Compound	Symmetry	Functional	Magnetic anisotropy constant [MJ/m³]	Magnetic anisotropy energy [meV per magnetic atom]
titanium manganese silicide TiMn6Si6	P6/mmm, hexagonal	r2SCAN with spin–orbit coupling	0.051	0.0087
V3Rh3Pd2 intermetallic	Pmmm, orthorhombic	r2SCAN with spin–orbit coupling	0.081	0.019